First-principles data

Within DFT (PBEsol), C at the bcc W Σ17 (530)[001] symmetric tilt grain boundary (one solute atom per 0.88 nm²) (remark: the same calculation in r2SCAN missed its lab check) is found to have a segregation energy from an interstitial site in bulk W (negative if bound) (most stable site) of -2.73 eV.